trigonal CsHgScBr6 [P312, No. 149]
functional: r2SCAN+rVV10
hole mass (in the ab plane): 4.3 m_e
hole mass (along c): 19 m_e

CoSb2F12 [P-1]
functional: r2SCAN+U+rVV10
hole mass (along a): 20 m_e

Na2IrH2F8 [C2/m]
functional: DFT-r2SCAN
hole mass (at 3° from c): 8.8 m_e
hole mass (along b): 34 m_e

triclinic C16H15ClN2O [P-1, No. 2]
functional: r2SCAN+rVV10
hole mass (along b): 1.2 m_e
hole mass (at 6° from the normal to the bc plane): 37 m_e

orthorhombic Rb3AsSe4 [Pnma, No. 62]
functional: r2SCAN+rVV10
hole mass (along b): 2.6 m_e
hole mass (along a): 4.7 m_e
hole mass (along c): 5.0 m_e

monoclinic CaB12H12 [C2/c, No. 15]
functional: DFT-r2SCAN
hole mass (at 11° from [10−1]): 3.8 m_e
hole mass (at 22° from the normal to the bc plane): 6.3 m_e
hole mass (along b): 8.6 m_e

monoclinic C15H15Cl5Cu5N3S3 [Cm, No. 8]
functional: r2SCAN+rVV10
hole mass (along c): 1.5 m_e
hole mass (normal to the bc plane): 27 m_e

triclinic V4O5F7 [P1, No. 1]
functional: r2SCAN+U
hole mass (at 2° from [1−10]): 7.0 m_e
hole mass (along [110]): 12 m_e

monoclinic C12H11ClO [Cc, No. 9]
functional: r2SCAN+rVV10
hole mass (at 2° from c): 1.5 m_e
hole mass (along b): 7.7 m_e
hole mass (at 2° from the normal to the bc plane): 25 m_e

monoclinic ClO2F [Cc, No. 9]
functional: r2SCAN+rVV10
hole mass (at 22° from the normal to the ab plane): 2.3 m_e
hole mass (at 4° from [10−1]): 6.8 m_e
hole mass (along b): 9.4 m_e

orthorhombic Fr3PaS4 [Cmmm, No. 65]
functional: r2SCAN+rVV10
hole mass (along b): 0.81 m_e
hole mass (along a): 1.3 m_e
hole mass (along c): 1.6 m_e

monoclinic CdSn2O2IBr [Cm, No. 8]
functional: r2SCAN+rVV10
hole mass (at 4° from a): 0.36 m_e
hole mass (along b): 2.2 m_e
hole mass (at 4° from the normal to the ab plane): 4.3 m_e

monoclinic Mg3Mo2O8(OH)2 [P2_1/c, No. 14]
functional: DFT-r2SCAN
hole mass (along b): 4.7 m_e
hole mass (at 10° from the normal to the bc plane): 5.8 m_e
hole mass (at 10° from c): 21 m_e

tetragonal ordered Mg0.2Hg0.8Te [I-4m2, No. 119]
functional: r2SCAN+rVV10
hole mass (in the ab plane): 0.49 m_e
hole mass (along c): 0.74 m_e

CsYCoSe3 [Cmcm]
functional: r2SCAN+rVV10
hole mass (along c): 0.61 m_e
hole mass (along a): 0.83 m_e
hole mass (along b): 42 m_e

monoclinic Gd2Zr2O7 [C2/m, No. 12]
functional: DFT-r2SCAN
hole mass (at 8° from [10−1]): 1.3 m_e
hole mass (along b): 3.4 m_e
hole mass (at 5° from [101]): 10 m_e

monoclinic Rb2LaDyS4 [P2/m, No. 10]
functional: r2SCAN+rVV10
hole mass (at 4° from a): 0.72 m_e
hole mass (along b): 0.97 m_e
hole mass (at 4° from the normal to the ab plane): 4.2 m_e

trigonal Cs2Sb2B2O7 [P-3m1, No. 164]
functional: DFT-r2SCAN
hole mass (in the ab plane): 1.4 m_e

orthorhombic NiFeGaO4 [Imma, No. 74]
functional: r2SCAN+U
hole mass (along c): 1.3 m_e
hole mass (along a): 1.3 m_e
hole mass (along b): 3.5 m_e

tetragonal Ba4Hf3O10 [I4/mmm, No. 139]
functional: DFT-r2SCAN
hole mass (in the ab plane): 3.8 m_e
hole mass (along c): 3.7 m_e

orthorhombic Rb2NaAlP2 [Ibam, No. 72]
functional: r2SCAN+rVV10
hole mass (along c): 1.0 m_e
hole mass (along a): 2.4 m_e

tetragonal Ba2NpMoO6 [I4/m, No. 87]
functional: r2SCAN+U
hole mass (in the ab plane): 7.4 m_e
hole mass (along c): 8.7 m_e

monoclinic TmSc2In3Se6 [C2/m, No. 12]
functional: r2SCAN+rVV10
hole mass (normal to the ab plane): 0.11 m_e
hole mass (along a): 0.41 m_e
hole mass (along b): 0.42 m_e

KLi2Np3S8 [R3m]
functional: r2SCAN+rVV10
hole mass (in the ab plane): 8.7 m_e
hole mass (along c): 12 m_e